{"formula": "MnFe4Pt2Ni3", "sg": "P4mm", "case": "Cu substituting for Ni (site 3 of 3), 6.67% Cu", "xc": "r²SCAN", "lattice parameter along the a axis [Å]": 2.687, "c-axis lattice parameter [Å]": 17.44, "average distance from the dopant site to its 12 nearest neighbors [Å]": 2.589, "ΔV_atom/V_atom [%]": 0.139}
{"formula": "Cs8Tl4Rh4BrCl23", "sg": "P4mm, #99", "xc": "HSE", "lattice parameter along the a axis [Å]": 10.79, "c-axis lattice parameter [Å]": 10.86}
{"formula": "HfTaC2", "sg": "R-3m, #166", "xc": "r²SCAN", "lattice parameter along the a axis [Å]": 3.207, "c-axis lattice parameter [Å]": 15.78}
{"formula": "PtPbBi6I12", "sg": "R-3, #148", "case": "point defect Te_I (3-fold site), 1-in-24 replacement", "xc": "r²SCAN+D3(BJ)", "lattice parameter along the a axis [Å]": 15.95, "c-axis lattice parameter [Å]": 11.02, "average distance from the dopant site to its 3 nearest neighbors [Å]": 3.025, "ΔV_atom/V_atom [%]": -1.117}
{"formula": "Ge3Si11C2", "sg": "P1, #1", "case": "point defect P_C (next to 4 Si), 1-in-4 replacement", "xc": "r²SCAN", "lattice parameter along the a axis [Å]": 3.736, "lattice parameter b [Å]": 6.423, "c-axis lattice parameter [Å]": 12.80, "average distance from the dopant site to its 4 nearest neighbors [Å]": 2.346, "ΔV_atom/V_atom [%]": 3.446}
{"formula": "LaRu2Si2N", "sg": "I4/mmm", "xc": "r²SCAN", "lattice parameter along the a axis [Å]": 4.104, "c-axis lattice parameter [Å]": 11.42, "crystal density [g/cm³]": 7.101, "nearest-neighbor distance averaged over all atoms [Å]": 2.131, "shortest interatomic distance [Å]": 1.735}
{"formula": "Sc5Ru4Rh", "sg": "P4/mmm, #123", "case": "point defect Zr_Sc (site 2 of 3), 1-in-20 replacement", "xc": "r²SCAN", "lattice parameter along the a axis [Å]": 3.200, "c-axis lattice parameter [Å]": 15.98, "average distance from the dopant site to its 8 nearest neighbors [Å]": 2.763, "ΔV_atom/V_atom [%]": 0.301}
{"formula": "pyrochlore Sc2Si2O7", "sg": "Fd-3m", "case": "Cd substituting for Sc, 1 in 8", "xc": "r²SCAN", "lattice parameter along the a axis [Å]": 9.338, "average distance from the dopant site to its 2 nearest neighbors [Å]": 2.138, "ΔV_atom/V_atom [%]": 1.220}